Computed values

Formula & System & Method & Remark & Result \\
\hline
oxidation of the Al–P bond in the AlP cluster model AlCl₂(H₂O)-PH₂ by H₂O₂ in aqueous solution & microsolvated by 3 additional H2O, c(etchant) = 1 mol/L, oxidation in multiple steps & DLPNO-CCSD(T)/CBS//B3LYP-D4 plus ωB97M-V/SMD solvation & this method missed its lab check; includes the metal's uptake of water; the metal may hold too few waters & free-energy change from the separated reactants to the third intermediate at 25 °C (scissile bond intact, incoming non-water group coordinated to the metal) -44.3 kJ mol⁻¹; Gibbs energy of the fourth transition state relative to the separated reactants (P-O forms, Al-P breaks, O-O breaks and 2 H transfers, 25 °C) 13.9 kJ/mol; Gibbs free energy change from the separated reactants to the product complex at 25 °C -446.0 kJ mol⁻¹ \\
aqueous etch step in which HF$_2$⁻ breaks the Si-O bond of the Sn-silicate cluster SiF$_3$-OSn(OH)$_3$ & associative pathway, 3 additional explicit waters, etchant concentration 1 mol/L & LC-ωPBE-D3(BJ)/SMD//B3LYP-D4 & this method missed its lab check; includes the metal's uptake of water; the metal may hold too few waters; forms with a further bridge, which can be much lower, were left out & ΔG(separated reactants → adduct IM3) at 25 °C -63.4 kJ mol⁻¹; G(INT4, adduct) − G(separated reactants) at 25 °C -63.8 kJ mol⁻¹; ΔG of TS5 (Si–O cleavage) vs. separated reactants at 25 °C -33.1 kJ mol⁻¹; Gibbs free energy change from the separated reactants to the product complex at 25 °C -79.4 kJ mol⁻¹ \\
Si-O hydrolysis step in acidic wet etching of SiO$_2$ (modeled by the Si(OH)F$_2$-OSiH$_3$ cluster) with aqueous H$_3$O⁺ & associative pathway, 6 additional explicit waters, etchant concentration 1 mol/L & ωB97M-V/C-PCM//B3LYP-D4 & this method missed its lab check; probably too high, as the hydronium must stay beside the bond & ΔG(separated reactants → adduct IM3) at 25 °C 66.7 kJ mol⁻¹; Gibbs free energy change from the separated reactants to the product complex at 25 °C 46.0 kJ mol⁻¹ \\
the aqueous cleavage of the Si-N bond of SiF3-NHSiH3 (a cluster model of silicon nitride) by F⁻ & 4 further explicit waters, etchant at 1 mol/L, associative path & ωB97M-V/SMD//B3LYP-D4 & this method missed its lab check & ΔG(separated reactants → adduct IM3) at 25 °C -57.9 kJ mol⁻¹; ΔG(TS4) vs. separated reactants (Si–N cleavage, 25 °C) -37.1 kJ mol⁻¹; Gibbs free energy change from the separated reactants to the product complex at 25 °C -51.8 kJ mol⁻¹ \\
Si-N bond breaking by 2 HF (aqueous, Si3N4 cluster model Si(NH$_2$)(OH)$_2$-N(SiH$_3$)$_2$) & with 3 extra water molecules treated explicitly, 1 mol L⁻¹ preassembled etchant, via an associative pathway & PBE0-D3(BJ)/SMD//B3LYP-D4 & this method missed its lab check & ΔG(separated reactants → adduct IM3) at 25 °C -30.8 kJ mol⁻¹; Gibbs free energy of the fourth transition state (3 H transfers) relative to the separated reactants at 25 °C -0.7 kJ mol⁻¹; G(INT4, adduct) − G(separated reactants) at 25 °C -43.0 kJ mol⁻¹; ΔG of TS5 (Si–N cleavage) vs. separated reactants at 25 °C -31.9 kJ mol⁻¹; Gibbs free energy change from the separated reactants to the product complex at 25 °C -82.5 kJ mol⁻¹ \\
aqueous SiF$_3$-N(CH$_3$)$_2$ + HF$_2$⁻ reaction (Si–N cleavage, SiCN cluster model) & associative pathway, 3 additional explicit waters, etchant concentration 1 mol/L & r²SCAN-D4/SMD//B3LYP-D4 & this method missed its lab check & ΔG(separated reactants → adduct IM3) at 25 °C -116.0 kJ mol⁻¹; ΔG(TS4) vs. separated reactants (Si–N cleavage, 25 °C) -60.2 kJ mol⁻¹; Gibbs free energy change from the separated reactants to the product complex at 25 °C -131.9 kJ mol⁻¹ \\
the aqueous cleavage of the Si-N bond of Si(NH2)2(OH)-NHSiH3 (a cluster model of silicon nitride) by H3PO4 & 2 further explicit waters, etchant at 1 mol/L, associative path & ωB97M-V/C-PCM//B3LYP-D4 & this method missed its lab check & ΔG(separated reactants → adduct IM3) at 25 °C -38.5 kJ mol⁻¹; ΔG(TS4) vs. separated reactants (Si–N cleavage, 25 °C) -25.9 kJ mol⁻¹; Gibbs free energy change from the separated reactants to the product complex at 25 °C -45.5 kJ mol⁻¹ \\
splitting of Ti(OH)$_3$-OTi(OH)$_3$ (TiO$_2$ model cluster) at the Ti–O bond by H$_2$O$_2$ (its O–O bond remaining unbroken) under aqueous conditions & explicit solvation by 3 further H2O, 1 mol dm⁻³ etchant, mechanism in which the metal first coordinates the new ligand & ωB97M-V/SMD//B3LYP-D4 & this method missed its lab check; includes the metal's uptake of water; the metal may hold too few waters; forms with a further bridge, which can be much lower, were left out & free-energy change from the separated reactants to the third intermediate at 25 °C (scissile bond intact, incoming non-water group coordinated to the metal) -36.3 kJ mol⁻¹; ΔG(TS4) vs. separated reactants (Ti–O cleavage, 25 °C) 10.7 kJ mol⁻¹ \\
reaction of H$_3$PO$_4$ with the titanium silicate model compound Ti(OH)$_3$-OSi(OH)$_3$ to break the Ti–O bond under aqueous conditions & explicit solvation by 3 further H2O, 1 mol dm⁻³ etchant, mechanism in which the metal first coordinates the new ligand & LC-ωPBE-D3(BJ)/SMD//B3LYP-D4 & this method missed its lab check; includes the metal's uptake of water; the metal may hold too few waters; forms with a further bridge, which can be much lower, were left out & free-energy change from the separated reactants to the third intermediate at 25 °C (scissile bond intact, incoming non-water group coordinated to the metal) -7.7 kJ mol⁻¹; ΔG(TS4) vs. separated reactants (Ti–O cleavage, 25 °C) 6.3 kJ mol⁻¹; Gibbs free energy change from the separated reactants to the product complex at 25 °C -15.9 kJ mol⁻¹ \\
the aqueous cleavage of the Si-N bond of Si(NHSiH3)2(NH2)-NHSiH3 (a cluster model of silicon nitride) by HF2⁻ with NH4⁺ & 3 further explicit waters, etchant at 1 mol/L, its parts already together, associative path & r²SCAN-D4/SMD//B3LYP-D4 & this method missed its lab check & ΔG(separated reactants → adduct IM3) at 25 °C -9.2 kJ mol⁻¹; ΔG(TS4) vs. separated reactants (Si–N cleavage, 25 °C) 3.0 kJ mol⁻¹; Gibbs free energy change from the separated reactants to the product complex at 25 °C -51.1 kJ mol⁻¹ \\
Ti-O cleavage reaction in the wet etch of Ti silicate by aqueous HF$_2$⁻ (model cluster Ti(OSiH$_3$)$_2$(OH)-OSiH$_3$) & explicit solvation by 3 further H2O, 1 mol dm⁻³ etchant, mechanism in which the metal first coordinates the new ligand & PBE0-D3(BJ)/SMD//B3LYP-D4 & this method missed its lab check; includes the metal's uptake of water; the metal may hold too few waters; forms with a further bridge, which can be much lower, were left out & free-energy change from the separated reactants to the third intermediate at 25 °C (scissile bond intact, incoming non-water group coordinated to the metal) -9.4 kJ mol⁻¹; Gibbs free energy change from the separated reactants to the product complex at 25 °C -14.8 kJ mol⁻¹ \\
Si–O bond cleavage in SiF$_3$-OSn(OH)$_3$ (tin silicate cluster model) by H$_3$PO$_4$ in aqueous solution & associative pathway, 3 additional explicit waters, etchant concentration 1 mol/L & ωB97M-V/SMD//B3LYP-D4 & this method missed its lab check; includes the metal's uptake of water; the metal may hold too few waters; forms with a further bridge, which can be much lower, were left out & ΔG(separated reactants → adduct IM3) at 25 °C -45.7 kJ mol⁻¹; G(INT4, adduct) − G(separated reactants) at 25 °C -40.7 kJ mol⁻¹; ΔG of TS5 (Si–O cleavage) vs. separated reactants at 25 °C -17.3 kJ mol⁻¹; Gibbs free energy change from the separated reactants to the product complex at 25 °C -38.5 kJ mol⁻¹ \\
the aqueous cleavage of the Si-O bond of SiF3-OAl(OH)2(H2O) (a cluster model of a silicate of Al) by F⁻ & 3 further explicit waters, etchant at 1 mol/L, associative path & PBE0-D3(BJ)/SMD//B3LYP-D4 & this method missed its lab check; includes the metal's uptake of water; the metal may hold too few waters; forms with a further bridge, which can be much lower, were left out & ΔG(separated reactants → adduct IM3) at 25 °C -24.9 kJ mol⁻¹; G(INT4, adduct) − G(separated reactants) at 25 °C -18.1 kJ mol⁻¹; ΔG of TS5 (Si–O cleavage) vs. separated reactants at 25 °C 3.7 kJ mol⁻¹; Gibbs free energy change from the separated reactants to the product complex at 25 °C -17.8 kJ mol⁻¹ \\
Si–N bond cleavage in the silicon nitride cluster model Si(NH$_2$)$_2$(OH)-N(SiH$_3$)$_2$ by F⁻ with NH$_4$⁺ in aqueous solution & with 3 extra water molecules treated explicitly, 1 mol L⁻¹ preassembled etchant, via an associative pathway & r²SCAN-D4/SMD//B3LYP-D4 & this method missed its lab check & ΔG(separated reactants → adduct IM3) at 25 °C -31.0 kJ mol⁻¹; Gibbs free energy of the fourth transition state (2 H transfers) relative to the separated reactants at 25 °C 33.4 kJ mol⁻¹; G(INT4, adduct) − G(separated reactants) at 25 °C 30.9 kJ mol⁻¹; ΔG of TS5 (Si–N cleavage) vs. separated reactants at 25 °C 32.6 kJ mol⁻¹; Gibbs free energy change from the separated reactants to the product complex at 25 °C -42.5 kJ mol⁻¹ \\
aqueous Zr(OH)$_3$-OZr(OH)$_3$ + HF$_2$⁻ reaction (Zr–O cleavage, ZrO$_2$ cluster model) & 1 M etchant, no further explicit water, pathway beginning with the metal binding the incoming group & ωB97M-V/C-PCM//B3LYP-D4 & this method missed its lab check; includes the metal's uptake of water; the metal may hold too few waters; with so few waters the separated reactants lie too high, so the etchant seems too reactive; forms with a further bridge, which can be much lower, were left out & free-energy change from the separated reactants to the third intermediate at 25 °C (scissile bond intact, incoming non-water group coordinated to the metal) -136.2 kJ mol⁻¹; ΔG(TS4) vs. separated reactants (Zr–O cleavage, 25 °C) -70.1 kJ mol⁻¹; Gibbs free energy change from the separated reactants to the product complex at 25 °C -78.1 kJ mol⁻¹ \\
aqueous-phase Si–O bond scission in the SiO$_2$ model cluster Si(OSiH$_3$)$_2$F-OSiH$_3$ by H2O with the assistance of F⁻ & associative pathway, 3 additional explicit waters, etchant concentration 1 mol/L & r²SCAN-D4/SMD//B3LYP-D4 & this method missed its lab check & ΔG(separated reactants → adduct IM3) at 25 °C 43.9 kJ mol⁻¹ \\
water-induced splitting of the Si–N linkage of Si(NHSiH$_3$)(NH$_2$)$_2$-NHSiH$_3$ (a molecular model of silicon nitride) in aqueous media & neat H₂O, associative path, 3 added explicit H₂O & ωB97M-V/SMD//B3LYP-D4 & this method missed its lab check & ΔG(separated reactants → adduct IM3) at 25 °C 44.6 kJ mol⁻¹ \\